First-principles data

* cleavage of SiCl₂CH₃* into CH₃* and SiCl₂* on PtSi(011) terminated by Si (axis convention b < a < c): harmonic transition-state theory on r²SCAN+rVV10//rev-vdW-DF2 (remark: the same calculation in rev-vdW-DF2 missed its lab check on barriers) log10(kf/s⁻¹) at 200 °C -2.2, log10(kf/s⁻¹) at 300 °C 0.4, log10(kf/s⁻¹) at 400 °C 2.2, log₁₀(k_−1/s⁻¹), reverse step, per site with θ = 1 for each reacting adsorbate, T = 300 °C -1.9
* RuOF* → RuF* + O* on Ru(0001): harmonic transition-state theory on r²SCAN+rVV10//rev-vdW-DF2 (remark: the same calculation in rev-vdW-DF2 missed its lab check on barriers) log10(kf/s⁻¹) at 200 °C 10.0, log10(kf/s⁻¹) at 300 °C 10.5, log10(kf/s⁻¹) at 400 °C 10.8, log₁₀(k_−1/s⁻¹), reverse step, per site with θ = 1 for each reacting adsorbate, T = 300 °C 2.8
* the reaction Al(C2H5)3* + RuCl4* → Al(C2H5)3Cl* + RuCl3* on Al-terminated RuAl(100): harmonic transition-state theory on r²SCAN+rVV10//rev-vdW-DF2 (remark: the same calculation in rev-vdW-DF2 missed its lab check on barriers; close to its periodic image, so may depend on the cell's size; only an estimate, as no saddle converged) log10 k_fwd (s⁻¹ per site, unit coverages) at 200 °C 7.0, log10 k_fwd (s⁻¹ per site, unit coverages) at 300 °C 8.1, log10 k_fwd (s⁻¹ per site, unit coverages) at 400 °C 8.8
* elementary step cyclo[CH(SiH)CHCHCHCH]* ⟶ cyclo[CH(Si)CHCHCHCH]* + H* on the Ni-terminated (100) facet of δ-Ni₂Si in the cell setting b < a < c: harmonic transition-state theory on RPBE//rev-vdW-DF2 log10(kf/s⁻¹) at 200 °C 13.0, log10(kf/s⁻¹) at 300 °C 13.1, log10(kf/s⁻¹) at 400 °C 13.1, log₁₀(k_−1/s⁻¹), reverse step, per site with θ = 1 for each reacting adsorbate, T = 300 °C 11.1
* the reaction C2H5* → C2H4* + H* on Ni/Si-terminated NiSi(111): harmonic transition-state theory on optB88-vdW//rev-vdW-DF2 (remark: the same calculation in rev-vdW-DF2 missed its lab check on barriers) log10(kf/s⁻¹) at 200 °C -3.7, log10(kf/s⁻¹) at 300 °C -1.0, log10(kf/s⁻¹) at 400 °C 1.0, log₁₀(k_−1/s⁻¹), reverse step, per site with θ = 1 for each reacting adsorbate, T = 300 °C -2.3
* surface reaction cyclo[CH(O)CH₂CH₂CHCHCH₂CH₂CH](ads) → cyclo[CCH₂CH₂CHCH(O)CH₂CH₂CH](ads) + H(ads) on Ir(211): harmonic transition-state theory on r²SCAN+rVV10//rev-vdW-DF2 (remark: the same calculation in rev-vdW-DF2 missed its lab check on barriers) log10(kf/s⁻¹) at 200 °C 13.0, log10(kf/s⁻¹) at 300 °C 13.1, log10(kf/s⁻¹) at 400 °C 13.1, log₁₀(k_−1/s⁻¹), reverse step, per site with θ = 1 for each reacting adsorbate, T = 300 °C 4.9
* the reaction SiHF* → SiF* + H* on Si-terminated C54-TiSi2(111): harmonic transition-state theory on RPBE//rev-vdW-DF2 (remark: the surface itself rearranges) log10(kf/s⁻¹) at 200 °C 6.7, log10(kf/s⁻¹) at 300 °C 7.7, log10(kf/s⁻¹) at 400 °C 8.4, log₁₀(k_−1/s⁻¹), reverse step, per site with θ = 1 for each reacting adsorbate, T = 300 °C 10.4
* dissociation step *RhCl(CO)₂ → *RhCl(CO) + *CO on Cl/Rh(111) with 6.0 Cl atoms per nm² already on the surface, lateral cell area: 1.01 nm²: harmonic transition-state theory on RPBE//rev-vdW-DF2 (remark: an adsorbed state may be short-lived; may be too fast, as any rise to the separated fragments isn't counted) log10(kf/s⁻¹) at 200 °C 7.2, log10(kf/s⁻¹) at 300 °C 8.2, log10(kf/s⁻¹) at 400 °C 8.9
* C–O bond scission in cyclo[CH(O)CHCHCHCH]* to give C5H5* and O* on Mo(321): harmonic transition-state theory on optB88-vdW//rev-vdW-DF2 (remark: the same calculation in rev-vdW-DF2 missed its lab check on barriers) log10(kf/s⁻¹) at 200 °C 11.0, log10(kf/s⁻¹) at 300 °C 11.4, log10(kf/s⁻¹) at 400 °C 11.7, log₁₀(k_−1/s⁻¹), reverse step, per site with θ = 1 for each reacting adsorbate, T = 300 °C -6.5
* TaCl* → Ta* + Cl* on Si-terminated TaSi₂(101̄2): harmonic transition-state theory on rev-vdW-DF2 (remark: this method missed its lab check on barriers) log10(kf/s⁻¹) at 200 °C -4.9, log10(kf/s⁻¹) at 300 °C -1.9, log10(kf/s⁻¹) at 400 °C 0.2, log₁₀(k_−1/s⁻¹), reverse step, per site with θ = 1 for each reacting adsorbate, T = 300 °C 9.7
* the reaction Nb(CH3)* → Nb(CH2)* + H* on Si-terminated NbSi2(10-12): harmonic transition-state theory on RPBE//rev-vdW-DF2 (remark: the barrier may be too low, as DFT didn't follow the whole path) log10(kf/s⁻¹) at 200 °C -2.1, log10(kf/s⁻¹) at 300 °C 0.3, log10(kf/s⁻¹) at 400 °C 1.9, log₁₀(k_−1/s⁻¹), reverse step, per site with θ = 1 for each reacting adsorbate, T = 300 °C 4.2
* cyclo[CH(SiH₂)CHCHCHCH](ads) → C5H5(ads) + SiH₂(ads) over Si-terminated CoSi₂ (111): harmonic transition-state theory on rev-vdW-DF2 (remark: this method missed its lab check on barriers) log10(kf/s⁻¹) at 200 °C 10.1, log10(kf/s⁻¹) at 300 °C 10.6, log10(kf/s⁻¹) at 400 °C 10.9, log₁₀(k_−1/s⁻¹), reverse step, per site with θ = 1 for each reacting adsorbate, T = 300 °C 8.6
* CNH₂* -> CNH* + H* on γ-TiAl(110) with Al termination: harmonic transition-state theory on optB88-vdW//rev-vdW-DF2 (remark: the same calculation in rev-vdW-DF2 missed its lab check on barriers) log10(kf/s⁻¹) at 200 °C 2.0, log10(kf/s⁻¹) at 300 °C 3.9, log10(kf/s⁻¹) at 400 °C 5.3, log₁₀(k_−1/s⁻¹), reverse step, per site with θ = 1 for each reacting adsorbate, T = 300 °C -0.6
* splitting of chemisorbed SiCl₂OH into adsorbed SiClOH and a chlorine adatom on Si-terminated Mo₃Si(110): harmonic transition-state theory on r²SCAN+rVV10//rev-vdW-DF2 (remark: the same calculation in rev-vdW-DF2 missed its lab check on barriers) log10(kf/s⁻¹) at 200 °C 9.4, log10(kf/s⁻¹) at 300 °C 9.9, log10(kf/s⁻¹) at 400 °C 10.3, log₁₀(k_−1/s⁻¹), reverse step, per site with θ = 1 for each reacting adsorbate, T = 300 °C 11.3
* reaction Al(CH3CH(CH2)CH3)2(CH2CHCH2)* → Al(CH3CH(CH2)CH3)2* + CH2CHCH2* on Al/Rh-terminated RhAl(110): harmonic transition-state theory on r²SCAN+rVV10//rev-vdW-DF2 (remark: the same calculation in rev-vdW-DF2 missed its lab check on barriers; a bond is so stretched that an adsorbate may be little more than its pieces; the barrier may be far too high, as the path may not begin at the reactant's lowest pose; the path may not begin at the reactant's pose; no saddle was found on the path) log10(kf/s⁻¹) at 200 °C 8.8, log10(kf/s⁻¹) at 300 °C 9.6, log10(kf/s⁻¹) at 400 °C 10.1
* WOF₄* + SiCl₃* → WOF₃* + SiCl₃F* step on the (112) surface of tetragonal WSi₂ with Si termination: harmonic transition-state theory on r²SCAN+rVV10//rev-vdW-DF2 (remark: the same calculation in rev-vdW-DF2 missed its lab check on barriers; further bonds break past the saddle) log10 k_fwd (s⁻¹ per site, unit coverages) at 200 °C 3.9, log10 k_fwd (s⁻¹ per site, unit coverages) at 300 °C 5.3, log10 k_fwd (s⁻¹ per site, unit coverages) at 400 °C 6.3, log₁₀(k_−1/s⁻¹), reverse step, per site with θ = 1 for each reacting adsorbate, T = 300 °C -6.1
* CH₂CH* → C₂H₂* + H* on W(110): harmonic transition-state theory on rev-vdW-DF2 (remark: this method missed its lab check on barriers) log10(kf/s⁻¹) at 200 °C 12.1, log10(kf/s⁻¹) at 300 °C 12.2, log10(kf/s⁻¹) at 400 °C 12.3, log₁₀(k_−1/s⁻¹), reverse step, per site with θ = 1 for each reacting adsorbate, T = 300 °C 0.3
* the reaction Ta(NH)Br* → Ta(HBr)N* on N-terminated ε-TaN(10-11): harmonic transition-state theory on RPBE//rev-vdW-DF2 log10(kf/s⁻¹) at 200 °C -17.6, log10(kf/s⁻¹) at 300 °C -12.2, log10(kf/s⁻¹) at 400 °C -8.4, log₁₀ of the backward rate constant kb (s⁻¹) at 300 °C 8.2
* the reaction tmm* → CH2C(CH)CH2* + H* on Si-terminated tetragonal MoSi2(112), tmm: trimethylenemethane: harmonic transition-state theory on rev-vdW-DF2 (remark: this method missed its lab check on barriers) log10(kf/s⁻¹) at 200 °C 1.0, log10(kf/s⁻¹) at 300 °C 3.1, log10(kf/s⁻¹) at 400 °C 4.5, log₁₀(k_−1/s⁻¹), reverse step, per site with θ = 1 for each reacting adsorbate, T = 300 °C 3.7
* CHCNCH(ads) → CHCNC(ads) + H(ads) on IrAl(110) with mixed Al/Ir termination: harmonic transition-state theory on RPBE//rev-vdW-DF2 log10(kf/s⁻¹) at 200 °C -0.2, log10(kf/s⁻¹) at 300 °C 2.1, log10(kf/s⁻¹) at 400 °C 3.8, log₁₀(k_−1/s⁻¹), reverse step, per site with θ = 1 for each reacting adsorbate, T = 300 °C 1.6
* Al(C₂H₅)Cl* fragmentation step giving AlCl* + C₂H₅* on a θ-CuAl₂(001) slab terminated by Al: harmonic transition-state theory on rev-vdW-DF2 (remark: this method missed its lab check on barriers) log10(kf/s⁻¹) at 200 °C 6.9, log10(kf/s⁻¹) at 300 °C 8.0, log10(kf/s⁻¹) at 400 °C 8.7, log₁₀(k_−1/s⁻¹), reverse step, per site with θ = 1 for each reacting adsorbate, T = 300 °C 10.0
* the reaction N2H4* → NH2NH* + H* on Mo/N-terminated β-Mo2N(001): harmonic transition-state theory on optB88-vdW//rev-vdW-DF2 (remark: the same calculation in rev-vdW-DF2 missed its lab check on barriers) log10(kf/s⁻¹) at 200 °C 8.6, log10(kf/s⁻¹) at 300 °C 9.4, log10(kf/s⁻¹) at 400 °C 10.0, log₁₀(k_−1/s⁻¹), reverse step, per site with θ = 1 for each reacting adsorbate, T = 300 °C 2.4, reactive sticking coefficient at 300 °C (log10) 0.0
* the reaction CH2* → CH* + H* on Co/Si-terminated CoSi(100): harmonic transition-state theory on optB88-vdW//rev-vdW-DF2 (remark: the same calculation in rev-vdW-DF2 missed its lab check on barriers) log10(kf/s⁻¹) at 200 °C 6.8, log10(kf/s⁻¹) at 300 °C 7.9, log10(kf/s⁻¹) at 400 °C 8.7, log₁₀(k_−1/s⁻¹), reverse step, per site with θ = 1 for each reacting adsorbate, T = 300 °C 9.5
* reaction AlCpI* → Al(Cp)* + I* on Al/Co-terminated CoAl(110): harmonic transition-state theory on RPBE//rev-vdW-DF2 (remark: close to its periodic image, so may depend on the cell's size; an earlier saddle may be higher) log10(kf/s⁻¹) at 200 °C 5.0, log10(kf/s⁻¹) at 300 °C 6.2, log10(kf/s⁻¹) at 400 °C 7.1, log₁₀(k_−1/s⁻¹), reverse step, per site with θ = 1 for each reacting adsorbate, T = 300 °C -2.2